DFT results

crystal, symmetry, system, theory, remark, result
CaAg2SnS4, I-42m, "N-for-S substitution (NS), 1 in 16", GGA-PBEsol, "doubtful: the moment doesn't fit the electron count, so bands are partly filled on this k-mesh", net spin moment of the cell 0.693 μB; largest spin moment on one atom 0.202 μB
W5Cr, C2/m, -, MS-B86bl, doubtful: it includes the strain energy of another functional's geometry, formation energy 0.06 eV per atom
LaBrI2, P21/m, -, optB88-vdW, -, computed widest gap near the Fermi level 2.196 eV; computed gap between filled and empty levels 2.196 eV
Mg2Cd3STe4, Imm2, "(100) surface, 4.5 Å film", GGA-PBEsol, -, ionization energy 5.78 eV